- disordered fcc Ag0.5Au0.5 alloy: DFT (r2SCAN) mean Bader charge of Ag 0.17 e, mean Bader charge of Au -0.17 e